SevenNet-l3i5 (machine-learned potential) gives TiCaCl6 (space group R-3) (remark: without LO-TO splitting) a top optical phonon of 319 cm-1. optPBE-vdW gives Sb8S9 (space group R-3m) (-1.6% uniaxial strain along [1-100]) a volume of 26.4 Å³/atom. optPBE-vdW gives Ca2Li5Al2 (space group P4/mmm) a volume of 23.0 Å³/atom. DFT (PBEsol) predicts that Ni6RhCr (space group P4/mmm) has a density of 9.645 g/cm³, a mean distance to the nearest neighbour of 2.458 Å, a lattice constant a of 3.525 Å, a lattice constant c of 7.025 Å and a mean distance from the Rh site to its 12 nearest neighbours of 2.518 Å. hybrid DFT (HSE06) gives Na4CdAs2 (space group R-3m) (-1.2% biaxial strain in the (0001) plane) a calculated smallest direct gap of 1.194 eV, a hole mass (harmonic mean over directions) of 0.637 m_e, an energy relative to the unstrained cell of 1.288 meV/atom and a mean in-plane stress, positive in tension of -0.628 GPa. DFT (r2SCAN) gives GaZn3Cu4Ba2 (space group P-4m2) a volume of 20.4 Å³/atom. PET-OMat-S (machine-learned potential) gives Ni3Ag5 (space group Amm2) (remark: without LO-TO splitting) a top optical phonon of 240 cm-1. HSE12s gives Al5Ru2Ti (space group Pmmm) a density of states within about 0.2 eV of the Fermi level of 0.235 states/eV per atom.